DFT results

WNi (P4/mmm), (110) surface, 11.3 Å film
functional: DFT (PBE)
remark: doubtful: it includes the strain energy of another functional's geometry
surface formation energy: 2.77 J m⁻²

InAgTe2 (P-421m), (100) surface, 7.3 Å film
functional: DFT (PBEsol)
remark: doubtful: it includes the strain energy of another functional's geometry
surface formation energy: 0.17 J m⁻²

thenardite (Na2SO4) (Fddd), (001) surface, 15.4 Å film
functional: DFT (PBEsol)
surface formation energy: 0.32 J m⁻²

β-AsLiSe2, (010) facet, 10.8 Å thick
functional: DFT (PBEsol)
surface formation energy: 0.18 J m⁻²

monoclinic HfO2 (P21/c), (001) facet, 5.3 Å thick
functional: DFT (PBE)
surface formation energy: 1.12 J m⁻²

GeNiPtSi (Pmn21), (010) facet, 10.8 Å thick
functional: DFT (PBEsol)
surface formation energy: 1.67 J m⁻²

S3Sb4Te3 (Cm), (010) facet, 4.1 Å thick
functional: SevenNet-l3i5 (machine-learned potential)
surface formation energy: 0.07 J m⁻²

niningerite (MgS), (110) facet, 5.5 Å thick
functional: PBE+D3(BJ)
remark: doubtful: it includes the strain energy of another functional's geometry
surface formation energy: 1.47 J m⁻²

CN4Si2 (Aea2), (100) facet, 13.8 Å thick
functional: PBE+D3
remark: doubtful: it includes the strain energy of another functional's geometry
surface formation energy: 1.31 J m⁻²

VTiSi2 (Cmmm), (010) surface, 6.3 Å film
functional: DFT (PBEsol)
surface formation energy: 1.49 J m⁻²

AsNaZn (P4/nmm), (100) facet, 4.1 Å thick
functional: DFT (PBEsol)
surface formation energy: 0.51 J m⁻²

MnP (Pnma), (100) surface, 5.1 Å film
functional: DFT (PBEsol)
surface formation energy: 2.86 J m⁻²

GaMoSi (P3212), (0001) facet, 8.8 Å thick
functional: PET-OMAD-S (machine-learned potential)
surface formation energy: 2.17 J m⁻²

Ti5C2N3 (C2/m), (100) surface, 13.1 Å film
functional: DFT (PBE)
surface formation energy: 3.83 J m⁻²

C49 Si2Ti (Cmcm), (001) facet, 10.6 Å thick
functional: DFT (PBEsol)
remark: doubtful: it includes the strain energy of another functional's geometry
surface formation energy: 1.82 J m⁻²

Al3As2Sb (P3m1), (11-20) facet, 6.2 Å thick
functional: DFT (PBEsol)
surface formation energy: 0.73 J m⁻²

CGeSi4 (P3m1), (11-20) facet, 3.6 Å thick
functional: DFT (PBEsol)
surface formation energy: 0.93 J m⁻²

CdPt2Sr2 (Immm), (100) facet, 9.1 Å thick
functional: DFT (PBE)
surface formation energy: 0.71 J m⁻²

Al2NP (R-3m), (10-10) facet, 5.5 Å thick
functional: r2SCAN meta-GGA
remark: doubtful: it includes the strain energy of another functional's geometry
surface formation energy: 0.31 J m⁻²

SSeZr (Imma), (110) facet, 5.3 Å thick
functional: DFT (PBE)
surface formation energy: 0.40 J m⁻²

HgTe2Zn (R3m), (11-20) facet, 4.4 Å thick
functional: PBE+D3(BJ)
remark: doubtful: it includes the strain energy of another functional's geometry
surface formation energy: 0.29 J m⁻²

L11 CuNi (R-3m), (10-10) facet, 3.6 Å thick
functional: PET-OMat-S (machine-learned potential)
surface formation energy: 2.05 J m⁻²

InGa2Al2Sb5 (R3m), (11-20) surface, 4.4 Å film
functional: PET-MAD-S 1.6 (machine-learned potential)
surface formation energy: 0.48 J m⁻²

FeSi-type CrSi, (001) facet, 9.1 Å thick
functional: DFT (PBEsol)
remark: doubtful
surface formation energy: 2.54 J m⁻²